Simulation summary

## sodium hydroxide (Cmc2₁)
PBE results
theoretical band gap: 3.34 eV

## ordered K₀.₅Na₀.₅BiTi₂O₆ (Amm2)
HSE06 results
theoretical band gap: 4.13 eV